Calculated properties

compound  symmetry  case  theory  remark  result
rhombohedral BaCeO3  R-3c  holes  HSE06 + spin-orbit coupling  -  S (900 K, doping 1e+18 cm⁻³) 785 μV/K; S (900 K, doping 1e+19 cm⁻³) 587 μV/K; S (900 K, doping 1e+20 cm⁻³) 392 μV/K; S (900 K, doping 1e+21 cm⁻³) 217 μV/K
tetragonal scheelite BiVO$_4$  I4$_1$/a, No. 88  hole carriers  HSE06 + spin-orbit coupling  -  S (900 K, doping 1e+18 cm⁻³) 789 μV/K; S (900 K, doping 1e+19 cm⁻³) 591 μV/K; S (900 K, doping 1e+20 cm⁻³) 393 μV/K; S (900 K, doping 1e+21 cm⁻³) 194 μV/K
Ag6TeO6  R-3  electrons  r²SCAN + spin-orbit coupling  The undoped crystal's own electrons and holes change the coefficient by 10 μV/K or more up to 10¹⁹ per cm³ at 600 K and up to 10¹⁹ at 900 K, and the second set's often at heavier doping and lower temperature too. Those values hang on the gap, and on giving electrons and holes the same relaxation time. r2SCAN usually makes a gap too narrow. HSE06 gives these bands a gap of 1.20 eV  S (900 K, doping 1e+18 cm⁻³) -160 μV/K; S (900 K, doping 1e+19 cm⁻³) -184 μV/K; S (900 K, doping 1e+20 cm⁻³) -176 μV/K
Ba$_3$In$_2$(PO$_4$)$_4$  P2$_1$/c, No. 14  n-type carriers  r²SCAN + spin-orbit coupling  -  S (900 K, doping 1e+18 cm⁻³) -554 μV/K; S (900 K, doping 1e+19 cm⁻³) -357 μV/K; S (900 K, doping 1e+20 cm⁻³) -173 μV/K